amorphous HfO2 surface with an OH density of 6.7 nm⁻², reaction OH* + FC6H4NH2 → C6H5FN* + H2O, 1.19 nm² cell, gas at 10 Pa | transition-state theory on r2SCAN+rVV10 (remark: not checked against measurements; one patch of a glass that a learned potential made) | Arrhenius-form activation energy for release of the gaseous product from the surface at 250 °C 0.90 eV | log₁₀ of the Arrhenius prefactor for desorption of the gaseous reaction product, in s⁻¹, at 250 °C 16.8 | log10 of the desorption rate constant of the gaseous product in s⁻¹ at 250 °C 8.2
bare TiN(100), reaction [C5H7O2]* + Mo(C6H6)2 → [C5H7O2]Mo(C6H6)* + C6H6 at a full inhibitor layer of acetylacetone (enol) (bound by Hacac → C5H7O2* + ½ H2; 3.4 per nm²), 1.78 nm² cell, gas at 10 Pa | transition-state theory on r2SCAN+rVV10 (remark: not checked against measurements; with estimated vibrations) | Arrhenius-form activation energy for release of the gaseous product from the surface at 250 °C 0.37 eV | log₁₀ of the Arrhenius prefactor for desorption of the gaseous reaction product, in s⁻¹, at 250 °C 15.9 | log10 of the desorption rate constant of the gaseous product in s⁻¹ at 250 °C 12.3
β-Si3N4(0001) with 6.0 OH and 6.0 NH per nm², reaction O-H* + Ru(acac)2(CO)2 → O-Ru(acac)(CO)2* + Hacac (Ru(acac)2(CO)2 = bis(acetylacetonato)dicarbonylruthenium), 1.50 nm² cell, gas at 10 Pa | transition-state theory on rev-vdW-DF2//r2SCAN+rVV10 (remark: not checked against measurements; the slab has a lower form) | Arrhenius-form activation energy for release of the gaseous product from the surface at 250 °C 0.72 eV | log10 of the desorption rate constant of the gaseous product in s⁻¹ at 250 °C 12.5
amorphous Ta2O5 surface with an OH density of 4.7 nm⁻², reaction O-H* + RuCpEt(CO)2 → O-Ru(C5H5)(CO)2* + C2H6 (RuCpEt(CO)2 = dicarbonyl(cyclopentadienyl)(ethyl)ruthenium), 1.27 nm² cell, gas at 10 Pa | transition-state theory on HSE06-D3(BJ)//r2SCAN+rVV10 (remark: not checked against measurements; one patch of a glass that a learned potential made; the slab has a lower form) | Arrhenius-form activation energy for release of the gaseous product from the surface at 250 °C 0.18 eV | log10 of the desorption rate constant of the gaseous product in s⁻¹ at 250 °C 12.2
methylated amorphous SiO2 with 2.8 × 10¹⁴ Si-CH3/cm² and 1.4 × 10¹⁴ OH/cm² (SiOCH model), reaction O-H* + HfCp2Me2 → O-Hf(C5H5)2Me* + CH4 (HfCp2Me2 = bis(cyclopentadienyl)dimethylhafnium), 1.45 nm² cell, gas at 10 Pa | transition-state theory on optB88-vdW//r2SCAN+rVV10 (remark: not checked against measurements; one patch of a glass that a learned potential made; the slab may have a lower form) | Arrhenius-form activation energy for release of the gaseous product from the surface at 250 °C 0.11 eV | log10 of the desorption rate constant of the gaseous product in s⁻¹ at 250 °C 11.4
Cu2O(100) with 5.6 bridging OH/nm² (model of native copper oxide), reaction O-H* + AlMe3 → O-AlMe2* + CH4 (AlMe3 = trimethylaluminium), 1.43 nm² cell, gas at 10 Pa | transition-state theory on rev-vdW-DF2//r2SCAN+rVV10 (remark: not checked against measurements) | Arrhenius-form activation energy for release of the gaseous product from the surface at 250 °C 0.12 eV | log10 of the desorption rate constant of the gaseous product in s⁻¹ at 250 °C 11.8
amorphous Al2O3 surface with an OH density of 7.2 nm⁻², reaction C3H9OSi* + H2O → C3H10OSi + OH* at a full inhibitor layer of (dimethylamino)trimethylsilane (bound by SiMe3(NMe2) + H* → SiC3H9* + C2H7N; 2.7 per nm²), 1.11 nm² cell, gas at 10 Pa | transition-state theory on HSE06-D3(BJ)//r2SCAN+rVV10 (remark: r2SCAN+rVV10 missed its lab check on layers' densities and losses; one patch of a glass that a learned potential made; other bonds change too; the slab has a lower form) | Arrhenius-form activation energy for release of the gaseous product from the surface at 250 °C 0.80 eV | log10 of the desorption rate constant of the gaseous product in s⁻¹ at 250 °C 10.5
bare Ru(0001), reaction C4H10O3P* + H2 → BuPO3H2 + H* at a full inhibitor layer of butylphosphonic acid (bound by BuPO3H2 → PC4H10O3* + ½ H2; 5.7 per nm²), 1.57 nm² cell, gas at 10 Pa | transition-state theory on r2SCAN+rVV10 (remark: this method missed its lab check on layers' densities and losses; other bonds change too) | Arrhenius-form activation energy for release of the gaseous product from the surface at 250 °C 1.04 eV | log₁₀ of the Arrhenius prefactor for desorption of the gaseous reaction product, in s⁻¹, at 250 °C 21.9 | log10 of the desorption rate constant of the gaseous product in s⁻¹ at 250 °C 11.9
amorphous Si2N2O functionalized with NH2 at 1.7/nm², OH at 3.4/nm² and NH at 3.4/nm², reaction O-H* + SiHCl3 → O-SiHCl2* + HCl, 1.18 nm² cell, gas at 10 Pa | transition-state theory on ωB97M-V//r2SCAN+rVV10 (remark: not checked against measurements; its edge-sharing tetrahedra may be unusually reactive; one patch of a glass that a learned potential made; the adsorbed by-product has given its proton to another atom; the slab has a lower form) | Arrhenius-form activation energy for release of the gaseous product from the surface at 250 °C 0.57 eV | log10 of the desorption rate constant of the gaseous product in s⁻¹ at 250 °C 10.6
amorphous WO3 slab with a surface OH density of 4.1 per nm², modeling the native oxide on tungsten, reaction C4H9S* + H2O → BuSH + OH* at a full inhibitor layer of butanethiol (bound by BuSH + OH* → C4H9S* + H2O; 4.1 per nm²), 1.46 nm² cell, gas at 10 Pa | transition-state theory on optB88-vdW//r2SCAN+rVV10 (remark: r2SCAN+rVV10 missed its lab check on layers' densities and losses; one patch of a glass that a learned potential made; with estimated vibrations) | Arrhenius-form activation energy for release of the gaseous product from the surface at 250 °C 0.67 eV | log10 of the desorption rate constant of the gaseous product in s⁻¹ at 250 °C 10.0
bare Cu(111) slab, reaction CH3S* + H2 → MeSH + H* at a full inhibitor layer of methanethiol (bound by MeSH → CH3S* + ½ H2; 6.1 per nm²), 1.48 nm² cell, gas at 10 Pa | transition-state theory on optB88-vdW//r2SCAN+rVV10 (remark: r2SCAN+rVV10 missed its lab check on layers' densities and losses) | Arrhenius-form activation energy for release of the gaseous product from the surface at 250 °C 0.52 eV | log10 of the desorption rate constant of the gaseous product in s⁻¹ at 250 °C 11.3
GaN(0001) with every outermost Ga atom capped, 75% by OH and 25% by H2O, reaction OH* + BuSH → SBu* + H2O (BuSH = butanethiol), 1.05 nm² cell, gas at 10 Pa | transition-state theory on rev-vdW-DF2//r2SCAN+rVV10 (remark: not checked against measurements; other bonds change too; the polar slab has an unscreened field; the slab has a lower form) | Arrhenius-form activation energy for release of the gaseous product from the surface at 250 °C 0.43 eV | log10 of the desorption rate constant of the gaseous product in s⁻¹ at 250 °C 12.5
non-crystalline RuO2 skin on Ru(0001) carrying 3.8 OH groups per nm² (native oxide of ruthenium, modelled), reaction O-H* + MoOCl4 → O-MoOCl3* + HCl, 1.57 nm² cell, gas at 10 Pa | transition-state theory on r2SCAN+rVV10 (remark: not checked against measurements; one patch of a glass that a learned potential made; other bonds change too; with estimated vibrations) | Arrhenius-form activation energy for release of the gaseous product from the surface at 250 °C 0.44 eV | log₁₀ of the Arrhenius prefactor for desorption of the gaseous reaction product, in s⁻¹, at 250 °C 15.2 | log10 of the desorption rate constant of the gaseous product in s⁻¹ at 250 °C 10.9
amorphous TiO2 surface with an OH density of 4.1 nm⁻², reaction O-H* + MoO2(acac)2 → O-MoO2(acac)* + Hacac (MoO2(acac)2 = bis(acetylacetonato)dioxomolybdenum), 1.46 nm² cell, gas at 10 Pa | transition-state theory on rev-vdW-DF2//r2SCAN+rVV10 (remark: not checked against measurements; a lower, reacted state exists; one patch of a glass that a learned potential made; with estimated vibrations) | Arrhenius-form activation energy for release of the gaseous product from the surface at 250 °C 0.73 eV | log10 of the desorption rate constant of the gaseous product in s⁻¹ at 250 °C 10.9
AlN(0001) with every outermost Al atom capped, 75% by NH2 and 25% by NH3, reaction N-H* + MoO2Br2 → N-MoO2Br* + HBr, 1.00 nm² cell, gas at 10 Pa | transition-state theory on ωB97M-V//r2SCAN+rVV10 (remark: not checked against measurements; the adsorbed by-product has given its proton to another atom; the polar slab has an unscreened field) | Arrhenius-form activation energy for release of the gaseous product from the surface at 250 °C 0.42 eV | log10 of the desorption rate constant of the gaseous product in s⁻¹ at 250 °C 11.8
H-terminated 4H-SiC(0001) (one H per surface Si atom), reaction Mo(CO)6 → Mo(CO)5* + CO, 0.98 nm² cell, gas at 10 Pa | transition-state theory on r2SCAN+rVV10 (remark: not checked against measurements; on the hexagonally stacked one of this polytype's two terraces) | Arrhenius-form activation energy for release of the gaseous product from the surface at 250 °C 0.06 eV | log₁₀ of the Arrhenius prefactor for desorption of the gaseous reaction product, in s⁻¹, at 250 °C 13.5 | log10 of the desorption rate constant of the gaseous product in s⁻¹ at 250 °C 13.0